Calculated properties

Pb₂Cd₃SnS₆ (P3m1) / PBEsol (remark: doubtful: the gap is so narrow that the bands may be inverted) / electron effective mass m* 0.20 mₑ